Computed values

## MgHgZn2Te4 (Aem2, no. 39)
DFT-PBEsol results
energy relative to the I-42m ordering: -3.191 meV atom⁻¹
directionally averaged hole effective mass (harmonic mean): 0.188 mₑ

## Cu2GaAlSe4 (C2, no. 5)
DFT-r2SCAN results
energy relative to the I-42m ordering: -12.23 meV atom⁻¹

## Na2InGaTe4 (Amm2)
SG4 results
energy relative to the I-42m ordering: 6.084 meV atom⁻¹

## copper cadmium germanium sulfide (Aem2, no. 39)
WC results
remark: doubtful: it includes the strain energy of another functional's geometry
energy relative to the I-42m ordering: 24.25 meV atom⁻¹

## Hg4SSeTe2 (Ama2, no. 40)
WC results
remark: doubtful: it includes the strain energy of another functional's geometry
energy relative to the I-42m ordering: -5.978 meV atom⁻¹

## K2HgSiTe4 (P42/mcm, no. 132), P-42m site ordering, fraction of unlike pairs = 0%
DFT-HSE06 results
energy relative to the I-42m ordering: 84.63 meV atom⁻¹

## Mg2SnSiN4 (I-4, no. 82)
DFT-PBEsol results
energy relative to the I-42m ordering: -25.52 meV atom⁻¹

## Hg2SeTe (C2, no. 5)
SCAN+rVV10 results
remark: doubtful: it includes the strain energy of another functional's geometry
energy relative to the I-42m ordering: 0.931 meV atom⁻¹